Calculated properties

- LaAgTe2 (R-3m): r2SCAN+rVV10 formation enthalpy -1.10 eV atom⁻¹
- Mn8Co13As8 (I-4m2): r²SCAN formation enthalpy -0.19 eV atom⁻¹
- Bi2O3 (P-1): r²SCAN formation enthalpy -1.25 eV atom⁻¹; vs observed: Bi2O3 (P21/c): formation enthalpy -573.9 kJ/mol
- Ca2Y2HfCO2N2 (R3m): r²SCAN formation enthalpy -2.19 eV atom⁻¹
- K4Cu2Te2S (I-42m): r²SCAN formation enthalpy -0.78 eV atom⁻¹
- Hg2SO3F4 (P21/c): HSE06+D3 formation enthalpy -1.40 eV atom⁻¹
- Bi2P3N7 (P-42_1m): r²SCAN formation enthalpy -0.24 eV atom⁻¹
- Na2V(PO4)2 (P-3): r2SCAN+U formation enthalpy -2.50 eV atom⁻¹